Computed values

According to DFT (PBE), RhAl2Ni in No. 156 has a density of states within about 0.2 eV of the Fermi energy of 0.645 states/eV per atom, an average band velocity magnitude at E_F of 3.761 10⁵ m/s, a directionally averaged bare plasma frequency of 4.889 eV, a ħω_p,ab of 5.526 eV, a Drude plasma energy ħω_p along the c axis of 3.260 eV and an orientationally averaged ρλ figure of merit of 9.696 10⁻¹⁶ Ω m².
According to optB88-vdW, MoReSe4 in P-6m2 (at 2 GPa) has a density of states within about 0.2 eV of the Fermi energy of 0.656 states/eV per atom.
According to DFT (PBEsol), RhCuAl4 in No. 97 (+1% uniaxial deformation along [001]) (remark: doubtful: the k-mesh, or the interpolation on it, may be too coarse) has a density of states within about 0.2 eV of the Fermi energy of 0.381 states/eV per atom.
At the DFT (PBEsol) level, VFe3N in No. 221 (remark: doubtful) shows a density of states within about 0.2 eV of the Fermi energy of 1.123 states/eV per atom, a spin polarisation in the vicinity of the Fermi level of -0.95 % and a maximum atom-resolved spin moment of 1.563 μ_B.